formula  symmetry  system  theory  remark  EA [eV]
Ag1 Ba1 Sb1 Se3(001)  P21/m, No. 11  slab thickness = 9.0 Å  HISS+SOC  -  3.88
vanadium dioxide (VO2)  P-1, No. 2  (010) facet, slab thickness = 5.0 Å  r²SCAN  -  5.06
ordered Mg0.5Hg0.5I(11-20)  R-3m, No. 166  slab thickness = 12.3 Å  r²SCAN+rVV10  -  3.31
lead hexafluorozirconate (PbZrF6)  Cmme, No. 67  (110) facet, slab thickness = 9.3 Å  GGA-PBEsol  -  3.22
Mg2 S3 Te1 Zn2(010)  Cm, No. 8  slab thickness = 6.0 Å  r²SCAN  -  3.09
barium zincate (BaZnO2)  Pna21, No. 33  (010) facet, slab thickness = 7.3 Å  PBEsol+D3(BJ)  -  1.09
KAuS3  C2/c  (001) surface, 10.3 Å film  r²SCAN  -  3.02
Be1 Cl3 Cs1(110)  C2/m, No. 12  slab thickness = 20.9 Å  GGA-PBEsol  -  1.05
Ba2 F6 Mg1(100)  I4/mmm, No. 139  slab thickness = 4.0 Å  HSE12s+SOC  -  1.24
lithium oxide (Li2O)  Fm-3m, No. 225  (110) facet, slab thickness = 14.6 Å  SCAN  -  1.18
LiCN4H2O  -  silicon dopant on a carbon site (SiC) in a sheet, on 1 of 4 sublattice sites  vdW-DF3-opt2  doubtful  2.19
Cs1 Cu1 S1(100)  Cmcm, No. 63  slab thickness = 10.5 Å  r²SCAN+SOC  -  0.79
uranyl fluoride (UO2F2)  R-3m, No. 166  sheet, 4-layer stack  LDA+SOC  -  7.06
GeSi2  P21/m  (100) surface, 11.0 Å film, hydrogen-capped  r²SCAN+rVV10  -  3.65
Ba2InO3Cl  P4/nmm  (100) surface, 6.3 Å film  vdW-DF  -  2.76
K2MgGeS4  C2  (100) surface, 10.6 Å film  GGA-PBEsol  -  3.37
HgZn2Te3  I-4m2  (100) surface, 8.8 Å film  HSE12  -  3.48
rubidium tin trichloride (RbSnCl3)  Amm2, No. 38  (010) facet, slab thickness = 15.2 Å  rev-vdW-DF2  doubtful: the cells may differ in a second way, such as a distortion that only some of them made, so their differences needn't come from the stated change  3.12
YSeF  P63/mmc  (11-20) surface, 9.9 Å film  r²SCAN  -  3.87
ordered Ga0.2Al0.8N(001)  Immm, No. 71  slab thickness = 7.2 Å  TASK  -  2.70
gallium vanadate (GaVO4)  Cmcm, No. 63  (110) facet, slab thickness = 13.8 Å  r²SCAN  -  3.87
Mg1 Pb1 Se3 Sn1(11-20)  P3m1, No. 156  slab thickness = 8.3 Å  LDA  -  3.80
Ca1 Ni2 O5(100)  Pmmn, No. 59  slab thickness = 8.9 Å  r²SCAN+rVV10  -  4.28
Bi1 F1 Se2 Sr1  -  sheet  HSE06  doubtful: the cell's symmetry or starting geometry may have kept it from a lower structure  4.28
Fe3 Sb2 Ti2(11-20)  R3m, No. 160  slab thickness = 6.3 Å  r²SCAN+rVV10  -  4.27
KAuI4  P21/c  (001) surface, 13.5 Å film  GGA-PBEsol  -  4.89
Bi1 Ga1 In2 S6(010)  P21/m, No. 11  slab thickness = 3.8 Å  HISS+SOC  -  4.16
BeZn2Te3  -  (100) film, about 8 Å thick ({110} on the underlying cubic axes), with Se for the outermost Te  r²SCAN  -  3.47
Cd1 Ge2 O6 Sn1(001)  C2/c, No. 15  slab thickness = 5.3 Å  HSE06  -  3.43
Cd1 Cu1 Ga1 S3(010)  Cm, No. 8  slab thickness = 7.7 Å  HSE12s  -  3.61
Br2 Cl4 K2 Mn1(101)  I4/mmm, No. 139  slab thickness = 5.7 Å  HISS  -  5.82
In2 O3 Ti1(100)  Pnma, No. 62  slab thickness = 12.0 Å  HSE06  -  3.05